Simulation summary

hafnium tin platinum selenide HfSnPtSe₆ in P3m1, substitutional Bi impurity at the Sn site, 1 out of 4; MACE-MPA-0+D3(BJ) (machine-learned potential); substitution energy 0.78 eV
C in Fd-3m; PBE0@PBE; theoretical band gap 5.92 eV [measured: band gap 5.3 eV (diamond, 300 K)]
Pt4TeSSe6 in Pm; rev-vdW-DF2 (remark: doubtful: it includes the strain energy of another functional's geometry); energy of mixing from Pt2SSe3 and Pt2TeSe3 in the P2/m structure 4.645 meV/atom
copper selenide Cu₃Se₂ in Cm, neutral vacant Cu site (7-fold site), 30 atoms per supercell; GGA-PBEsol; mean outward shift of the defect site's first shell of neighbours -0.062 Å; largest shift of a host atom 0.103 Å
Rb2MgZnF6 in P4/mmm; GGA-PBEsol; volume 13.6 Å³ per atom
CCdSeZr in P3m1, (112̄0) surface plane, 6.0 Å thick film; GGA-PBE; surface energy 0.41 J/m²
Mg2Si in Fm-3m, (110) surface, 6.7 Å film; HSE06; ionization potential 4.26 eV
calcium nickel silicide CaNi₂Si₂ in I4/mmm, (100) surface plane, 4.0 Å thick film; LDA; work function 3.98 eV
iron cobalt silicide FeCo₂Si₆ in P3̄m1, (101̄0) surface plane, 6.5 Å thick film; GGA-PBE (remark: doubtful: it includes the strain energy of another functional's geometry); surface energy 1.83 J/m²
willemite-II N₄Si₃; HSE06@PBE; theoretical band gap 5.50 eV [measured: N4Si3 (amorphous): band gap 5.0 eV (approximate value)]
GeLi₂S₄Sr in I4̄2m, ε_biaxial = +0.8%, strain plane (001); LDA; lattice constant a 6.505 Å; lattice constant c 7.513 Å [measured: unstrained GeLi2S4Sr (tetragonal, I-42m): a = 6.542, c = 7.751 Å]
intermetallic PtNiCuAl₂ in P3m1, (112̄0) surface plane, 4.1 Å thick film; GGA-PBE; density of states within about 0.2 eV of the Fermi level 0.495 states/eV per atom
Bi₂Ge₂Se₅ in P3̄m1, ultrathin sheet, number of layers: 2; LDA; ionization potential 5.55 eV
Ge₂P₂Te in P3̄m1, ultrathin sheet, number of layers: 2; optB88-vdW; work function 5.26 eV
gallium aluminum antimonide GaAl₂Sb₃ in Imm2, (010) surface plane, 6.5 Å thick film; LAK; electron affinity 4.52 eV
C₂SiV in R3m, substitutional Fe impurity at the vanadium site, 1 out of 7; GGA-PBEsol; substitution energy 1.02 eV
intermetallic NiZnSn₂ in P3̄m1, substitutional Ag impurity at the Zn site, biaxial ε∥ = -2% on (0001), 16.7% Ag; rev-vdW-DF2; density of states within about 0.4 eV of the Fermi level 0.399 states/eV per atom
ordered K₀.₅Na₀.₅ in Pm3̄m; revPBE+D3 (remark: doubtful); energy of mixing from K and Na in the Im-3m structure 23.98 meV/atom
CHfN₂Ti₂ in P3̄m1, (101̄0) surface plane, 8.0 Å thick film; SevenNet-l3i5 (machine-learned potential); surface energy 2.50 J/m²
S₂Se₂SnZr in Pm, ultrathin sheet, number of layers: 3; PBE+D3(BJ); mean distance to the nearest neighbour 2.580 Å; height between the outermost atoms 15.05 Å; mean spacing of the layers 5.965 Å
In2GaAlO6 in P-6m2, neutral In interstitial, 30-atom cell; GGA-PBEsol; largest shift of a host atom 1.619 Å
Mo2S3Se in Pm; r2SCAN+D3(BJ); lattice constant a 5.544 Å; lattice constant b 3.204 Å; lattice constant c 6.524 Å; density 5.482 g/cm³; mean distance to the nearest neighbour 2.419 Å; β of the conventional cell 106.4 °
lanthanum yttrium niobium oxide LaYNb₂O₈ in P2; GGA-PBE; hole mass (harmonic mean over directions) 1.905 m_e
GaAlN2 in P3m1, (11-20) surface, 6.3 Å film; LDA; ionization potential 6.15 eV
SiO2 in P1, neutral O vacancy (site 4 of 8), 24-atom cell, Si-rich; AM05 (remark: doubtful: it includes the strain energy of another functional's geometry); formation energy 1.48 eV
vacancy-ordered double perovskite Rb2TiCl6 in Fm-3m; r²SCAN; density 2.883 g/cm³; mean distance to the nearest neighbour 2.613 Å; lattice constant a 9.980 Å; mean distance from Rb to its 12 nearest neighbours 3.532 Å [measured: density 2.92 g/cm³ (298 K), a = 9.94 Å (K2PtCl6 type (J1_1))]
cesium molybdenum iron phosphide CsMoFeP₂ in I4̄m2, (100) surface plane, 5.9 Å thick film; GGA-PBE; spin polarisation near the Fermi level -35.13 %; largest spin moment on one atom 2.254 μB
HfO₁₂Si₃Zr₂ in P2; GGA-PBEsol; mean distance from Hf to its 4 nearest neighbours 1.937 Å; mean distance from Zr to its 4 nearest neighbours 1.988 Å
MoSe₂Te₂W in P3m1, neutral Te-on-Se antisite defect (next to 3 W), 24-site supercell, all Δμ = 0 relative to the elemental phases; PET-OMat-S (machine-learned potential) (remark: doubtful: it includes the strain energy of another functional's geometry); formation energy 0.75 eV
Ag5Cl3I2 in Immm; GGA-PBEsol; lattice constant a 4.045 Å; lattice constant b 5.718 Å; lattice constant c 19.77 Å; density 6.533 g/cm³; mean distance to the nearest neighbour 2.755 Å; mean distance from I to its 6 nearest neighbours 2.937 Å
MoSSe, substitutional Cl impurity at the Se site in a sheet, 25% Cl doping; LDA (remark: doubtful); net spin moment of the cell 0.266 μB; largest spin moment on one atom 0.090 μB
D019 MgCd3 in P63/mmc, (0001) surface, 10.0 Å film; GGA-PBEsol; mean distance to the nearest neighbour 3.060 Å; distance between the film's outermost nuclei 7.816 Å; shortest distance between two atoms 3.046 Å